Task: estimate the r2SCAN+rVV10 result for CsHoMgCl6 (#149).
Answer: electrons per atom (filled shells, Cs 5p) 6.0, band centre from the valence band top (filled shells, Cs 5p) -5.51 eV, electrons per atom (filled shells, Ho 5d) 1.7, electrons per atom (filled shells, Cl 3p) 5.6 and band centre from the valence band top (filled shells, Cl 3p) -0.97 eV

Q: What does r2SCAN+rVV10 give for Ba6Au2TlI3 (#12)?
A: The electrons per atom (filled shells, Tl 6p) is 3.3, the band centre from the Fermi level (filled shells, Tl 6p) is -0.62 eV, the electrons per atom (filled shells, I 5p) is 5.7 and the band centre from the Fermi level (filled shells, I 5p) is -4.95 eV.

Q: What does r²SCAN give for La2Zn7Ge (P-4m2)?
A: The electrons per atom (filled shells, Ge 4s) is 1.6, the band centre from the Fermi level (filled shells, Ge 4s) is -8.62 eV, the electrons per atom (filled shells, Ge 4p) is 3.6 and the band centre from the Fermi level (filled shells, Ge 4p) is -2.98 eV.

Q: What does r²SCAN give for ScMgZrIn (#47)?
A: The electrons per atom (filled shells, In 5p) is 2.9 and the band centre from the Fermi level (filled shells, In 5p) is -2.23 eV.

Q: What does r²SCAN give for Ca3Y5Se8 (#166)?
A: The electrons per atom (filled shells, Y 4d) is 2.2, the electrons per atom (filled shells, Se 4p) is 4.9 and the band centre from the Fermi level (filled shells, Se 4p) is -4.98 eV.

Q: What does r²SCAN give for Am2(CN2)Cl2 (#12)?
A: The electrons per atom (filled shells, N 2p) is 3.8, the band centre from the valence band top (filled shells, N 2p) is -6.17 eV, the electrons per atom (filled shells, Cl 3p) is 5.3 and the band centre from the valence band top (filled shells, Cl 3p) is -5.92 eV.

Task: estimate the r2SCAN+U result for Co3TeO8 (#1).
Answer: electrons per atom (filled shells, O 2p) 4.9 and band centre from the valence band top (filled shells, O 2p) -3.85 eV

Task: estimate the r²SCAN result for Ta2NiRh (I4/mmm).
Answer: electrons per atom (filled shells, Ta 5d) 4.0, band centre from the Fermi level (filled shells, Ta 5d) -2.64 eV, electrons per atom (filled shells, Ni 3d) 8.8, band centre from the Fermi level (filled shells, Ni 3d) -2.20 eV, electrons per atom (filled shells, Rh 4d) 8.2 and band centre from the Fermi level (filled shells, Rh 4d) -3.40 eV

Task: estimate the r²SCAN result for LaIr2GaSi (#107).
Answer: electrons per atom (filled shells, La 5d) 2.1, band centre from the Fermi level (filled shells, La 5d) -2.99 eV, electrons per atom (filled shells, La 4f) 0.2, band centre from the Fermi level (filled shells, La 4f) -2.23 eV, electrons per atom (filled shells, Ir 5d) 8.0 and band centre from the Fermi level (filled shells, Ir 5d) -3.18 eV

Q: What does r²SCAN give for CsSb(PO4)2 (#147)?
A: The electrons per atom (filled shells, Cs 5p) is 6.0, the band centre from the valence band top (filled shells, Cs 5p) is -5.07 eV, the electrons per atom (filled shells, Sb 5s) is 0.7, the band centre from the valence band top (filled shells, Sb 5s) is -10.13 eV, the electrons per atom (filled shells, Sb 5p) is 1.1 and the band centre from the valence band top (filled shells, Sb 5p) is -6.88 eV.

Q: What does r²SCAN give for MgTi5 (#8)?
A: The electrons per atom (filled shells, Ti 3d) is 3.0 and the band centre from the Fermi level (filled shells, Ti 3d) is -1.22 eV.

Task: estimate the r²SCAN result for SrIrPd2Ga4 (#166).
Answer: electrons per atom (filled shells, Ir 5d) 8.1, band centre from the Fermi level (filled shells, Ir 5d) -3.13 eV, electrons per atom (filled shells, Pd 4d) 9.3, band centre from the Fermi level (filled shells, Pd 4d) -3.59 eV, electrons per atom (filled shells, Ga 4s) 1.2 and band centre from the Fermi level (filled shells, Ga 4s) -6.70 eV

Task: estimate the r²SCAN result for Li2La3In4 (#12).
Answer: electrons per atom (filled shells, La 5d) 2.2, band centre from the Fermi level (filled shells, La 5d) -1.66 eV, electrons per atom (filled shells, La 4f) 0.1, band centre from the Fermi level (filled shells, La 4f) -1.06 eV, electrons per atom (filled shells, In 5s) 1.2 and band centre from the Fermi level (filled shells, In 5s) -5.47 eV

Q: What does r²SCAN give for Mg14MnZn (#38)?
A: The electrons per atom (filled shells, Mn 3d) is 5.6, the band centre from the Fermi level (filled shells, Mn 3d) is -3.51 eV, the electrons per atom (filled shells, Zn 3d) is 10 and the band centre from the Fermi level (filled shells, Zn 3d) is -7.36 eV.

Task: estimate the r²SCAN result for Ca4Pd3Ga (#25).
Answer: electrons per atom (filled shells, Pd 4d) 9.6, band centre from the Fermi level (filled shells, Pd 4d) -2.82 eV, electrons per atom (filled shells, Ga 4s) 1.6, band centre from the Fermi level (filled shells, Ga 4s) -6.16 eV, electrons per atom (filled shells, Ga 4p) 2.8 and band centre from the Fermi level (filled shells, Ga 4p) -1.88 eV

Q: What does r2SCAN+rVV10 give for C2H3InO5 (I-42d)?
A: The electrons per atom (filled shells, C 2p) is 2.0, the band centre from the valence band top (filled shells, C 2p) is -5.63 eV, the electrons per atom (filled shells, O 2p) is 4.7 and the band centre from the valence band top (filled shells, O 2p) is -2.81 eV.

Task: estimate the r2SCAN+rVV10 result for C6H10S (#15).
Answer: electrons per atom (filled shells, C 2p) 3.2, band centre from the valence band top (filled shells, C 2p) -4.89 eV, electrons per atom (filled shells, H 1s) 0.7, band centre from the valence band top (filled shells, H 1s) -5.48 eV, electrons per atom (filled shells, S 3p) 4.2 and band centre from the valence band top (filled shells, S 3p) -2.18 eV

Task: estimate the r²SCAN result for Sc5Au (C2/m).
Answer: electrons per atom (filled shells, Sc 3d) 1.9, band centre from the Fermi level (filled shells, Sc 3d) -1.00 eV, electrons per atom (filled shells, Au 5d) 9.5 and band centre from the Fermi level (filled shells, Au 5d) -5.33 eV

Task: estimate the r²SCAN result for IrPd3Pt4 (#139).
Answer: electrons per atom (filled shells, Ir 5d) 7.9, band centre from the Fermi level (filled shells, Ir 5d) -3.16 eV, electrons per atom (filled shells, Pd 4d) 9.2, band centre from the Fermi level (filled shells, Pd 4d) -2.86 eV, electrons per atom (filled shells, Pt 5d) 8.9 and band centre from the Fermi level (filled shells, Pt 5d) -3.40 eV

Q: What does r²SCAN give for Ca3Cu2O5 (#71)?
A: The electrons per atom (filled shells, Cu 3d) is 9.3, the band centre from the valence band top (filled shells, Cu 3d) is -2.93 eV, the electrons per atom (filled shells, O 2p) is 5.3 and the band centre from the valence band top (filled shells, O 2p) is -2.96 eV.

Q: What does r²SCAN give for WMoBe4 (P-3m1)?
A: The electrons per atom (filled shells, W 5d) is 4.8, the band centre from the Fermi level (filled shells, W 5d) is -2.55 eV, the electrons per atom (filled shells, Mo 4d) is 5.1 and the band centre from the Fermi level (filled shells, Mo 4d) is -2.38 eV.

Q: What does r²SCAN give for YRh6Ga5 (Cmmm)?
A: The electrons per atom (filled shells, Y 4d) is 2.2, the band centre from the Fermi level (filled shells, Y 4d) is -3.63 eV, the electrons per atom (filled shells, Rh 4d) is 8.4, the band centre from the Fermi level (filled shells, Rh 4d) is -2.98 eV, the electrons per atom (filled shells, Ga 4s) is 1.0 and the band centre from the Fermi level (filled shells, Ga 4s) is -7.86 eV.

Q: What does r2SCAN+rVV10 give for Cs2NiVS4 (#15)?
A: The electrons per atom (filled shells, Cs 5p) is 6.0, the band centre from the valence band top (filled shells, Cs 5p) is -8.53 eV, the electrons per atom (filled shells, Ni 3d) is 8.6, the band centre from the valence band top (filled shells, Ni 3d) is -2.06 eV, the electrons per atom (filled shells, V 3d) is 3.8 and the band centre from the valence band top (filled shells, V 3d) is -2.91 eV.

Q: What does r²SCAN give for YRh5InAs2 (#123)?
A: The electrons per atom (filled shells, Y 4d) is 1.9, the band centre from the Fermi level (filled shells, Y 4d) is -3.30 eV, the electrons per atom (filled shells, Rh 4d) is 8.3, the band centre from the Fermi level (filled shells, Rh 4d) is -2.54 eV, the electrons per atom (filled shells, In 5s) is 1.1 and the band centre from the Fermi level (filled shells, In 5s) is -6.21 eV.

Q: What does r²SCAN give for CsK2B4PO10 (#2)?
A: The electrons per atom (filled shells, P 3p) is 1.1, the band centre from the valence band top (filled shells, P 3p) is -4.72 eV, the electrons per atom (filled shells, O 2p) is 5.0 and the band centre from the valence band top (filled shells, O 2p) is -2.86 eV.

Task: estimate the r²SCAN result for Y2Ru2Al (#71).
Answer: electrons per atom (filled shells, Y 4d) 1.9, band centre from the Fermi level (filled shells, Y 4d) -2.14 eV, electrons per atom (filled shells, Ru 4d) 7.6, band centre from the Fermi level (filled shells, Ru 4d) -1.93 eV, electrons per atom (filled shells, Al 3p) 2.0 and band centre from the Fermi level (filled shells, Al 3p) -2.70 eV

Task: estimate the r²SCAN result for MnFe6Ge6 (#191).
Answer: electrons per atom (filled shells, Ge 4p) 3.0 and band centre from the Fermi level (filled shells, Ge 4p) -4.38 eV

Q: What does r2SCAN+U+rVV10 give for TlMnCl3 (#62)?
A: The electrons per atom (filled shells, Tl 6s) is 1.9, the band centre from the valence band top (filled shells, Tl 6s) is -3.17 eV, the electrons per atom (filled shells, Tl 6p) is 0.8, the electrons per atom (filled shells, Mn 3d) is 5.2, the band centre from the valence band top (filled shells, Mn 3d) is -2.92 eV and the electrons per atom (filled shells, Cl 3p) is 5.6.

Task: estimate the r²SCAN result for Ba2GeSi3 (#69).
Answer: electrons per atom (filled shells, Ba 5p) 6.0, band centre from the Fermi level (filled shells, Ba 5p) -13.69 eV, electrons per atom (filled shells, Ge 4s) 1.5, band centre from the Fermi level (filled shells, Ge 4s) -8.67 eV, electrons per atom (filled shells, Ge 4p) 3.2 and band centre from the Fermi level (filled shells, Ge 4p) -3.10 eV

Task: estimate the r2SCAN+rVV10 result for RaCmCl5 (#15).
Answer: electrons per atom (filled shells, Cm 6d) 1.7, electrons per atom (filled shells, Cm 5f) 7.1, band centre from the valence band top (filled shells, Cm 5f) -1.62 eV, electrons per atom (filled shells, Cl 3p) 5.5 and band centre from the valence band top (filled shells, Cl 3p) -1.81 eV

Task: estimate the r²SCAN result for Rh2ZnGa (#123).
Answer: electrons per atom (filled shells, Ga 4p) 2.2 and band centre from the Fermi level (filled shells, Ga 4p) -4.14 eV

Task: estimate the r2SCAN+U result for CeYAc2O6 (#14).
Answer: electrons per atom (filled shells, Ac 6d) 1.1, band centre from the valence band top (filled shells, Ac 6d) -4.78 eV, electrons per atom (filled shells, Ac 5f) 0.4, band centre from the valence band top (filled shells, Ac 5f) -4.26 eV, electrons per atom (filled shells, O 2p) 4.8 and band centre from the valence band top (filled shells, O 2p) -4.33 eV